First-principles data

| Compound | System | Functional | Remark | IR intensity per cell from the dynamic dipole normal to the surface [km/mol] |
|---|---|---|---|---|
| α-cristobalite SiO2(101) surface with 4.9 single silanol groups per nm² | band of the Ti-O stretch of O bonded to Hf and Ti (one mode per cell) at the reacting site after the step Hf-O-H* + Ti(OMe)4 → Hf-O-Ti(OMe)3* + MeOH (earlier: HfCl4 binds at O-H and loses Cl as HCl, then H2O replaces the grafted group's Cl with OH, releasing HCl (three times)), lateral cell size 1.6 nm² | rev-vdW-DF2 | not checked against measurements; the product may have lower forms; less sure, as it couples to atoms that were held | 190 |